When the (100) facet of Y₅GaTe₄ in I4/m is calculated with r2SCAN+rVV10, the surface energy is 0.85 J/m². When A-site-ordered perovskite BiCu₃Mn₄O₁₂ is calculated with DFT-r2SCAN, the shear modulus is 109 GPa and the Young's modulus is 283 GPa. When the (123) surface of Li2ZnSiS4 in I-4 is calculated with r2SCAN+rVV10 (remark: perhaps lowered by a distortion), the surface energy is 0.73 J/m². We ran DFT-HSE06 on Pb₂In₃Br₇ in Cmc2₁ and found that its calculated band gap is 2.85 eV.